At the rev-vdW-DF2 level, RuTa3 in Immm shows a volume of 16.8 Å³/atom.
According to PBEsol+SOC, Ga2PdRu in Fm-3m has a volume of 13.8 Å³/atom.
According to DFT-PBEsol, SiTa in Pnma ([001] axis strained by +1%, remaining dimensions unchanged) has a density of states within about 0.2 eV of the Fermi level of 0.529 states/eV per atom, an energy relative to the unstrained cell of 1.979 meV/atom and a uniaxial stress, positive in tension of 4.137 GPa.
At the DFT-HSE06 level, AlCSnY2 in P4/mmm shows a calculated band gap of 0.00 eV.
At the PET-OMAD-S (machine-learned potential) level, Al2Ba2Cd3Si2Zn in C2 shows a shear modulus (Hill average) of 36.80 GPa, a Young's modulus (Hill average) of 90.08 GPa, a highest zone-centre vibration of the computed cell of 341.8 cm⁻¹, a Poisson's ratio (Hill average) of 0.224, a longitudinal speed of sound in a polycrystal of 4.264 km/s and a transverse speed of sound in a polycrystal of 2.543 km/s.
At the MACE-MPA-0 (machine-learned potential) level, Rh9TiV2 in P-3m1 shows a volume of 14.1 Å³/atom.
At the DFT-r2SCAN level, Co2Ge2HfZn in P-3m1 shows a density of 10.03 g/cm³, a mean distance to the nearest neighbour of 2.455 Å, a lattice constant a of 3.972 Å, a lattice constant c of 6.142 Å and a mean distance from the Hf site to its 14 nearest neighbours of 2.976 Å.
According to SCAN0, HgMg3Se4 in P-43m has a calculated smallest direct gap of 3.096 eV.
At the DFT-HSE06 level, Ag2BInS4 in I-4 ((001) plane strained biaxially by +3%) shows a calculated band gap of 2.21 eV.
At the DFT-PBEsol level, ZnAlPSe in R3m shows a lowest optical phonon at the zone centre (negative if imaginary) of 76.95 cm⁻¹, a mean electronic relative permittivity of 7.781, a mean lattice thermal conductivity at 300 K of 21.73 W/(m K), a lattice thermal conductivity across the c axis at 300 K of 23.16 W/(m K), a lattice thermal conductivity along the c axis at 300 K of 18.86 W/(m K) and a mean lattice thermal conductivity at 300 K with a single isotope of each element of 22.95 W/(m K).
At the mBEEF level, CdCu2S2Se2Si in Fmm2 shows a hole mass (harmonic mean over directions) of 0.541 m_e.
According to DFT-PBEsol, AsGa3P2 in Pmn2_1 has a formation energy of -0.37 eV/atom.